{"formula": "L12 hafnium trialuminide", "xc": "PET-OMAD, quasi-harmonic to first order (on a structure that the potential relaxed and DFT didn't)", "mean linear thermal expansivity at room temperature calculated with a machine-learned force field (MLFF) [ppm/K]": 22.6, "average Grüneisen parameter at room temperature from a machine-learning potential": 2.72, "a-axis CTE at room temperature (MLIP) [ppm/K]": 22.6, "coefficient of thermal expansion in the b direction at room temperature calculated with a machine learning interatomic potential [ppm/K]": 22.6, "coefficient of linear thermal expansion parallel to c at room temperature (machine learning force field) [ppm/K]": 22.6}